DFT results

[HSE06 + SOC] WSe2 (P-6m2), hole carriers: absolute Seebeck coefficient S(T = 300 K) at doping level N = 1e+18 cm⁻³ = 510 μV K⁻¹, absolute Seebeck coefficient S(T = 300 K) at doping level N = 1e+19 cm⁻³ = 319 μV K⁻¹, absolute Seebeck coefficient S(T = 300 K) at doping level N = 1e+20 cm⁻³ = 164 μV K⁻¹, absolute Seebeck coefficient S(T = 300 K) at doping level N = 1e+21 cm⁻³ = 33 μV K⁻¹
[r2SCAN + SOC] CsLi2(NH2)3 (Cmcm), n-type carriers: absolute Seebeck coefficient S(T = 300 K) at doping level N = 1e+18 cm⁻³ = -399 μV K⁻¹, absolute Seebeck coefficient S(T = 300 K) at doping level N = 1e+19 cm⁻³ = -209 μV K⁻¹, absolute Seebeck coefficient S(T = 300 K) at doping level N = 1e+20 cm⁻³ = -67 μV K⁻¹
[r2SCAN + SOC] B20 RuGe (P213), hole carriers (remark: The undoped crystal's own electrons and holes change the coefficient by 10 μV/K or more up to 10²⁰ per cm³ at 300 K, up to 10²¹ at 600 K and up to 10²¹ at 900 K, and the second set's often at heavier doping and lower temperature too. Those values, of which some even have their sign reversed, hang on the gap, and on giving electrons and holes the same relaxation time. HSE06 gives these bands a gap of 0.52 eV): absolute Seebeck coefficient S(T = 300 K) at doping level N = 1e+18 cm⁻³ = -57 μV K⁻¹, absolute Seebeck coefficient S(T = 300 K) at doping level N = 1e+19 cm⁻³ = -32 μV K⁻¹, absolute Seebeck coefficient S(T = 300 K) at doping level N = 1e+20 cm⁻³ = 144 μV K⁻¹, absolute Seebeck coefficient S(T = 300 K) at doping level N = 1e+21 cm⁻³ = 124 μV K⁻¹
[HSE06 + SOC] Ag2HgSiTeSe3 (Cm), hole carriers: absolute Seebeck coefficient S(T = 300 K) at doping level N = 1e+18 cm⁻³ = 578 μV K⁻¹, absolute Seebeck coefficient S(T = 300 K) at doping level N = 1e+19 cm⁻³ = 382 μV K⁻¹, absolute Seebeck coefficient S(T = 300 K) at doping level N = 1e+20 cm⁻³ = 198 μV K⁻¹, absolute Seebeck coefficient S(T = 300 K) at doping level N = 1e+21 cm⁻³ = 48 μV K⁻¹
[HSE06 + SOC] RbAu(SeO4)2 (C2/m), n-type carriers: absolute Seebeck coefficient S(T = 300 K) at doping level N = 1e+18 cm⁻³ = -710 μV K⁻¹, absolute Seebeck coefficient S(T = 300 K) at doping level N = 1e+19 cm⁻³ = -512 μV K⁻¹, absolute Seebeck coefficient S(T = 300 K) at doping level N = 1e+20 cm⁻³ = -314 μV K⁻¹, absolute Seebeck coefficient S(T = 300 K) at doping level N = 1e+21 cm⁻³ = -112 μV K⁻¹
[HSE06 + SOC] Cu2ZnSnSeS3 (P1), hole carriers: absolute Seebeck coefficient S(T = 300 K) at doping level N = 1e+18 cm⁻³ = 528 μV K⁻¹, absolute Seebeck coefficient S(T = 300 K) at doping level N = 1e+19 cm⁻³ = 337 μV K⁻¹, absolute Seebeck coefficient S(T = 300 K) at doping level N = 1e+20 cm⁻³ = 176 μV K⁻¹, absolute Seebeck coefficient S(T = 300 K) at doping level N = 1e+21 cm⁻³ = 63 μV K⁻¹
[HSE06 + SOC] ordered Cd0.25Zn0.75O (Pmn21), hole carriers: absolute Seebeck coefficient S(T = 300 K) at doping level N = 1e+18 cm⁻³ = 622 μV K⁻¹, absolute Seebeck coefficient S(T = 300 K) at doping level N = 1e+19 cm⁻³ = 425 μV K⁻¹, absolute Seebeck coefficient S(T = 300 K) at doping level N = 1e+20 cm⁻³ = 236 μV K⁻¹, absolute Seebeck coefficient S(T = 300 K) at doping level N = 1e+21 cm⁻³ = 95 μV K⁻¹
[r2SCAN + SOC] MgInF3 (C2/m), hole carriers: absolute Seebeck coefficient S(T = 300 K) at doping level N = 1e+18 cm⁻³ = 661 μV K⁻¹, absolute Seebeck coefficient S(T = 300 K) at doping level N = 1e+19 cm⁻³ = 464 μV K⁻¹, absolute Seebeck coefficient S(T = 300 K) at doping level N = 1e+20 cm⁻³ = 269 μV K⁻¹, absolute Seebeck coefficient S(T = 300 K) at doping level N = 1e+21 cm⁻³ = 97 μV K⁻¹
[r2SCAN + SOC] CuAlSnS4 (Imma), n-type carriers (remark: The undoped crystal's own electrons and holes change the coefficient by 10 μV/K or more up to 10¹⁹ per cm³ at 900 K, and the second set's often at heavier doping and lower temperature too. Those values hang on the gap, and on giving electrons and holes the same relaxation time. r2SCAN usually makes a gap too narrow. HSE06 gives these bands a gap of 1.46 eV): absolute Seebeck coefficient S(T = 300 K) at doping level N = 1e+18 cm⁻³ = -522 μV K⁻¹, absolute Seebeck coefficient S(T = 300 K) at doping level N = 1e+19 cm⁻³ = -325 μV K⁻¹, absolute Seebeck coefficient S(T = 300 K) at doping level N = 1e+20 cm⁻³ = -139 μV K⁻¹, absolute Seebeck coefficient S(T = 300 K) at doping level N = 1e+21 cm⁻³ = -31 μV K⁻¹
[HSE06 + SOC] Cs2Te5 (Cmcm), hole carriers: absolute Seebeck coefficient S(T = 300 K) at doping level N = 1e+18 cm⁻³ = 412 μV K⁻¹, absolute Seebeck coefficient S(T = 300 K) at doping level N = 1e+19 cm⁻³ = 220 μV K⁻¹, absolute Seebeck coefficient S(T = 300 K) at doping level N = 1e+20 cm⁻³ = 74 μV K⁻¹, absolute Seebeck coefficient S(T = 300 K) at doping level N = 1e+21 cm⁻³ = 50 μV K⁻¹
[r2SCAN + SOC] CaS2O7 (P-1), hole carriers (remark: The holes are so heavy that they may hop rather than move in bands, which the calculation assumes): absolute Seebeck coefficient S(T = 300 K) at doping level N = 1e+18 cm⁻³ = 750 μV K⁻¹, absolute Seebeck coefficient S(T = 300 K) at doping level N = 1e+19 cm⁻³ = 551 μV K⁻¹, absolute Seebeck coefficient S(T = 300 K) at doping level N = 1e+20 cm⁻³ = 353 μV K⁻¹, absolute Seebeck coefficient S(T = 300 K) at doping level N = 1e+21 cm⁻³ = 151 μV K⁻¹
[HSE06 + SOC] Tl2PbZrS4 (C2/c), n-type carriers: absolute Seebeck coefficient S(T = 300 K) at doping level N = 1e+18 cm⁻³ = -356 μV K⁻¹, absolute Seebeck coefficient S(T = 300 K) at doping level N = 1e+19 cm⁻³ = -171 μV K⁻¹, absolute Seebeck coefficient S(T = 300 K) at doping level N = 1e+20 cm⁻³ = -50 μV K⁻¹